Calculated properties

When hexagonal YGaO₃ in No. 185 is calculated with DD-r2SCANH with spin-orbit coupling, the calculated band gap is 5.9 eV.